Compound & Method & Remark & Conduction-band offset (InP minus Cd0.5Zn0.5Se) [eV] \\
\hline
Cd$_{0.5}$Zn$_{0.5}$Se/InP heterostructure, pseudomorphic on InP(110) & HSE06+SOC & this method failed a lab check: barrier for electrons & 0.0604 \\